First-principles data

r2SCAN+rVV10 run on Gd,Sc-codoped polar orthorhombic (Pca2_1) Hf0.5Zr0.5O2 with Gd on 3.12% and Sc on 3.12% of the cation sites and compensating vacancies on 1.56% of the O sites, stress-free, one quasi-random Hf15Zr15GdScO63 cell, uniform polarization reversal through the tetragonal structure (remark: not checked against measurements) finished: energy barrier for polarization reversal = 42.7 meV per formula unit, ΔE(reversed − initial), same dopant site occupancy = 13.2 meV per formula unit, switched charge density along c divided by two (P_s) = 48.5 μC/cm2
r2SCAN+rVV10 run on Pca2₁ ZrO2 with 6.25% Y on cation sites, compensated by vacancies on 1.56% of O sites, (001) film at +1% biaxial strain, one quasi-random Zr30Y2O63 cell, uniform polarization reversal through the tetragonal structure (remark: not checked against measurements; the tetragonal structure is no minimum here, so the path may pass by others) finished: energy barrier for polarization reversal = 34.1 meV per formula unit, ΔE(reversed − initial), same dopant site occupancy = 13.5 meV per formula unit, switched charge density along c divided by two (P_s) = 44.8 μC/cm2
r2SCAN+rVV10 run on Pca2₁ HfO2 with 3.12% Ba on cation sites, compensated by vacancies on 1.56% of O sites, (111) film at -2% biaxial strain, one quasi-random Hf31BaO63 cell, uniform polarization reversal through the tetragonal structure (remark: not checked against measurements; the tetragonal structure is no minimum here, so the path may pass by others) finished: energy barrier for polarization reversal = 85.7 meV per formula unit, ΔE(reversed − initial), same dopant site occupancy = 75.2 meV per formula unit, switched charge density along c divided by two (P_s) = 52.5 μC/cm2, spontaneous polarization in the film thickness direction = 31.3 μC/cm2
LDA run on polar orthorhombic (Pca21) HfO2 with Si on 6.25% of the cation sites, (111) film at 0% biaxial strain, one quasi-random Hf30Si2O64 cell, uniform polarization reversal with the polar and spacer layers swapping roles (remark: not checked against measurements; another path to the same state is lower) finished: energy barrier for polarization reversal = 65.6 meV per formula unit
r2SCAN+rVV10 run on wz-Ga0.75Sc0.25N with O impurities on 6.25% of anion lattice sites, compensated by vacancies on 2.08% of cation lattice sites, stress-free, one quasi-random Ga35Sc12N45O3 cell, uniform polarization reversal through the layered hexagonal structure (remark: not checked against measurements) finished: energy barrier for polarization reversal = 243.8 meV per formula unit, ΔE(reversed − initial), same dopant site occupancy = 10.8 meV per formula unit
HSE06 on r2SCAN+rVV10 geometries run on wurtzite Al0.67Sc0.33N doped with 8.33% B on the cation sites, (0001) film at -1% biaxial strain, one quasi-random Al28Sc16B4N48 cell, uniform polarization reversal through the layered hexagonal structure (remark: not checked against measurements) finished: energy barrier for polarization reversal = 247.8 meV per formula unit
HSE06 on r2SCAN+rVV10 geometries run on Pca2₁ ZrO2 with 3.12% Ba on cation sites, compensated by vacancies on 1.56% of O sites, (001) film at 0% biaxial strain, one quasi-random Zr31BaO63 cell, uniform polarization reversal with oxygen crossing the cation planes, through Pbcm (remark: not checked against measurements) finished: energy barrier for polarization reversal = 158.2 meV per formula unit
r2SCAN run on wurtzite Ga0.75Sc0.25N doped with 8.33% Lu on the cation sites, stress-free, one quasi-random Ga32Sc12Lu4N48 cell, uniform polarization reversal through the layered hexagonal structure (remark: not checked against measurements) finished: energy barrier for polarization reversal = 224.5 meV per formula unit, ΔE(reversed − initial), same dopant site occupancy = 7.3 meV per formula unit, switched charge density along c divided by two (P_s) = 114.6 μC/cm2
HSE06 on r2SCAN+rVV10 geometries run on ZrO2:(In,Nb) in the polar Pca2₁ phase, on 6.25% and 6.25% of cation sites respectively, stress-free, one quasi-random Zr28In2Nb2O64 cell, uniform polarization reversal through the tetragonal structure (remark: not checked against measurements) finished: energy barrier for polarization reversal = 34.9 meV per formula unit
LDA run on HfO2:(Lu,Nb) in the polar Pca2₁ phase, on 12.5% and 12.5% of cation sites respectively, stress-free, one quasi-random Hf24Lu4Nb4O64 cell, uniform polarization reversal with oxygen crossing the cation planes, through Pbcm (remark: not checked against measurements) finished: energy barrier for polarization reversal = 149.6 meV per formula unit, ΔE(reversed − initial), same dopant site occupancy = 0.3 meV per formula unit, switched charge density along c divided by two (P_s) = 66.5 μC/cm2
r2SCAN run on Pca2₁ Hf0.5Zr0.5O2 with 3.12% Zn on cation sites, compensated by vacancies on 1.56% of O sites, stress-free, one quasi-random Zr16Hf15ZnO63 cell, uniform polarization reversal through the tetragonal structure (remark: not checked against measurements) finished: energy barrier for polarization reversal = 45.9 meV per formula unit, ΔE(reversed − initial), same dopant site occupancy = 10.3 meV per formula unit, switched charge density along c divided by two (P_s) = 47.7 μC/cm2
LDA run on (Mg, Si)-codoped w-GaN with Mg on 4.17% and Si on 4.17% of cation sites, stress-free, one quasi-random Ga44Mg2Si2N48 cell, uniform polarization reversal through the layered hexagonal structure (remark: not checked against measurements) finished: energy barrier for polarization reversal = 466.7 meV per formula unit, ΔE(reversed − initial), same dopant site occupancy = 0.5 meV per formula unit, switched charge density along c divided by two (P_s) = 136.9 μC/cm2